DFT results

Within PBE0@PBE, an isolated sheet of bismuthyl bromide (BiOBr) is found to have an E$_{vac}$ − E$_{CBM}$ of 4.27 eV.

Within DFT-LDA, ordered Ge$_{0.5}$Si$_{0.5}$O$_2$(010) (space group No. 14) (8.7 Å film) is found to have an E$_{vac}$ − E$_{CBM}$ of 5.97 eV.

The (100) surface of Si4C (space group I-4m2) (3.5 Å film) was studied in GGA-PBEsol, where its E$_{vac}$ − E$_{CBM}$ equals 4.40 eV.

Within optB88-vdW, scheelite zirconium germanate(001) (10.7 Å film) is found to have an E$_{vac}$ − E$_{CBM}$ of 4.07 eV.

Al1 Ga1 In2 N4(11$\bar{2}$0) (space group No. 156) (5.1 Å film) was studied in GGA-PBE, where its E$_{vac}$ − E$_{CBM}$ equals 4.57 eV.

Within r²SCAN, a substitutional P impurity at the O site in a sheet of stannic oxide (SnO$_2$) (4.17% P) (remark: doubtful) is found to have an E$_{vac}$ − E$_{CBM}$ of 6.63 eV.

Al2 Ga1 In1 N4(010) (space group No. 8) (4.8 Å film) was studied in r²SCAN, where its E$_{vac}$ − E$_{CBM}$ equals 4.01 eV.

Within GGA-PBE, Bi1 Ni2 Sb1 Y2(11$\bar{2}$0) (space group No. 160) (4.5 Å film) is found to have an E$_{vac}$ − E$_{CBM}$ of 3.15 eV.

tetragonal zirconium oxysulfide(100) (space group No. 129) (19.9 Å film) was studied in PBEsol0, where its E$_{vac}$ − E$_{CBM}$ equals 4.34 eV.

A (100) film of RbAuS (about 10 Å thick, with Tl for the outermost Au) was studied in GGA-PBEsol, where its E$_{vac}$ − E$_{CBM}$ equals 4.46 eV.

The (110) surface of HfSiO4 (space group I41/amd) (9.4 Å film) was studied in DFT-LDA, where its E$_{vac}$ − E$_{CBM}$ equals 4.02 eV.

ordered K$_{0.5}$Na$_{0.5}$F(11$\bar{2}$0) (space group No. 166) (7.0 Å film) was studied in GGA-PBEsol, where its E$_{vac}$ − E$_{CBM}$ equals 1.02 eV.